Calculated properties

formula	symmetry	functional	G [GPa]	Young's modulus [GPa]	experiment
Ca4NiFeMo2O12	P-1	r2SCAN+U	70	182	-
La2MgSi2	P4/mbm	r2SCAN	45	111	-
LiNiSn	F-43m	r2SCAN	20	56	-
orthorhombic CuGaTe₂	Pna2₁, orthorhombic	r2SCAN+rVV10	28	72	CuGaTe2 (chalcopyrite, I-42d): Young's modulus 60.4 GPa (ultrasound)
triclinic Rb₅Li₄CuMg₂Zn₃TeS₉	P1, triclinic	r2SCAN+rVV10	19	49	-
cubic Fe₇Co₈Al	Pm3̄m, cubic	r2SCAN	122	305	-
trigonal CaMg₂Be₂Mo₂N₆	P3̄m1, trigonal	r2SCAN	180	429	-
monoclinic ZnScGaO₄	P2/m, monoclinic	r2SCAN	67	178	-
tetragonal TiRh₃Zn₂	P4/nmm, tetragonal	r2SCAN	87	229	-
cubic NbFeBeAl	F4̄3m, cubic	r2SCAN	98	252	-
triclinic Au₄Ge₃P₅	P1, triclinic	r2SCAN	44	114	-
trigonal Zr₆CO₂	P3̄1m, trigonal	r2SCAN	68	180	-
orthorhombic MgSi₂B₁₂	Cmc2₁, orthorhombic	r2SCAN	143	337	-
monoclinic Nb₂VS₄	P2₁/m, monoclinic	r2SCAN	52	127	-
rhombohedral Ru₃IrZnGa₃	R3̄m, rhombohedral	r2SCAN	105	272	-
orthorhombic V₃(PO₄)₂	Cmce, orthorhombic	r2SCAN+U	87	218	-
trigonal NaW₃C₂N₂	P3̄m1, trigonal	r2SCAN	68	186	-
rhombohedral SnSbTe₃	R3m, rhombohedral	r2SCAN	8	22	-
orthorhombic Sr₂LaAlO₅	Ima2, orthorhombic	r2SCAN+rVV10	65	163	-
Y3Ge5Br	I-4m2	r2SCAN+rVV10	47	114	-
Zr7WB16	R-3m	r2SCAN	238	543	-
rhombohedral RhZr₂N₂Se₂	R3̄m, rhombohedral	r2SCAN	35	97	-
tetragonal BiIn₃Te₂	I4/mmm, tetragonal	r2SCAN+rVV10	24	62	-
rhombohedral U₃Hf₄P₈	R3̄m, rhombohedral	r2SCAN	66	162	-